Computed values

r²SCAN gives an O atom (bonded to 2 In and 1 Zn; to 3 In and 1 Zn without the defect; 2.92 Å from the defect) at an O vacancy holding two H (charge +2; as one H on metal and a hydroxyl; the missing O was bonded to 3 In; nearest metals In at 1.9 Å, In at 2.3 Å, In at 2.7 Å, Zn at 3.3 Å and Zn at 3.4 Å) in indium zinc oxide (amorphous, 1 In per 1 Zn) (remark: such values missed their lab check; a learned potential made the glass; includes a lasting rearrangement of the glass) a ¹⁷O quadrupole coupling C_Q (eQV_zz/h) of 5.24 MHz and an asymmetry parameter of the nuclear quadrupole interaction of 0.55.
rev-vdW-DF2 predicts that solid Ga(hfac)(Me)2 (molecular crystal, space group I41/a, 8 formula units per primitive cell, hypothetical packing copied from the In analogue, an ordered model of a disordered crystal) (remark: this method missed its lab check on differences between like compounds) has a ΔZPVE (solid → vapor) of -2.8 kJ/mol.
DD-RSH-CAM predicts that a Mn_Zr center in ordered Hf0.5Zr0.5O2 (P2_1, monoclinic) (atomically ordered alloy) (remark: this method missed its lab check on levels) has an E_ZPL (electron capture, initial charge -1) of 3.86 eV, a lattice relaxation energy for electron capture by the -1 charge state of 1.66 eV, an avg. phonon energy (e⁻ capture at q = -1) of 70 meV, a lower-bound Huang-Rhys factor for capture of an electron by the defect with charge -1 of 23.6, a classical activation energy for non-radiative electron capture by a centre of charge -1 of 0.73 eV and a photoluminescence peak energy for radiative recombination of a conduction-band electron with the defect in charge state -1 of 2.21 eV.
r2SCAN on r2SCAN+rVV10 geometries gives an N atom (in C6H18N3Si; bonded to 2 C and Si, and to Si of the surface; N-C 1.49 to 1.50 Å, N-Si 2.02 Å, N-surface Si 1.81 Å) of reacted SiH(NMe2)3 (split into C6H18N3Si (on N and Si) and H (on N)) on bare β-Si3N4(0001) (coverage 0.67 per nm²) (remark: the surface is metastable, as it has a lower form; other products may be lower) a ground-state QTAIM charge of N of -1.60 e, a Bader charge of N with the core hole (hole charge included) of -1.38 e and an increase in the adsorbate's Bader electron population with the core hole (an overestimate of the charge transfer) of 0.21.
PBEsol on HSE06 geometries gives an O vacancy with added 2 H (charge +4; 0.5 Å into the amorphous SiO2 from the interface; nearest its centre are H at 0.9 Å, O at 1.5 Å and O at 2.1 Å) in a stack of amorphous SiO2 with a monoclinic HfO2(001) overlayer (remark: atoms' shifts narrowly missed their lab check; one small model of the interface; atoms move off their sites; the passivant doesn't stay bonded at the defect) an initial-state O 1s binding energy shift due to the defect, for a single atom 1.5 Å from the defect centre of 3.32 eV, an initial-state O 1s binding energy shift due to the defect, for a single atom 2.1 Å from the defect centre of 1.14 eV, an initial-state O 1s binding energy shift due to the defect, for a single atom 2.3 Å from the defect centre of 0.89 eV, an initial-state Si 2p binding energy shift due to the defect, for a single atom 2.8 Å from the defect centre of 1.77 eV, an initial-state O 1s binding energy shift due to the defect, for a single atom 2.9 Å from the defect centre of 1.06 eV and an initial-state O 1s binding energy shift due to the defect, for a single atom 3.2 Å from the defect centre of 1.56 eV.
r²SCAN predicts that a Sb_Ir center in iridium oxide (P4_2/mnm, tetragonal) has a q_Bader(Sb) of 3.04 e, an atomic magnetic moment of antimony of 0 μB, a relaxation volume of 3.8 Å³ and a minimum Sb-O distance of 1.97 Å.
harmonic transition-state theory on optB88-vdW//rev-vdW-DF2 gives the reaction Ru(dmpd)2* + O* → Ru(dmpd)* + CH3C(CH2)CHC(CH3)CH2O* on Ru(0001) (dmpd: 2,4-dimethylpentadienyl) (remark: the same calculation in rev-vdW-DF2 missed its lab check on barriers; the path may rise further; only an estimate, as no saddle converged) a log₁₀(k_1/s⁻¹), forward step, per site with θ = 1 for each adsorbed reactant, T = 200 °C of 9.6, a log₁₀(k_1/s⁻¹), forward step, per site with θ = 1 for each adsorbed reactant, T = 300 °C of 9.9, a log₁₀(k_1/s⁻¹), forward step, per site with θ = 1 for each adsorbed reactant, T = 400 °C of 10.1 and a log10 of the site-normalized backward rate constant in s⁻¹ at unit coverages, 300 °C of -4.1.
r2SCAN+rVV10//rev-vdW-DF2 predicts that H2O2* → 2 OH* on CH2CHCHCH2-precovered Mo(110) (1.8 CH2CHCHCH2/nm²) (slab cell with a surface area of 1.12 nm²) (remark: the same calculation in rev-vdW-DF2 missed its lab check on clean surfaces' barriers; the layer has a lower arrangement that the search missed; a lower path, on which other bonds change too, may exist; no saddle, as the path falls straight to the products; a reactant or product has no intact minimum) has a highest energy on the proposed pathway, referenced to products adsorbed on separate slabs of 5.71 eV and a maximum energy along the proposed reaction path, relative to the gas-phase reactant of -0.90 eV.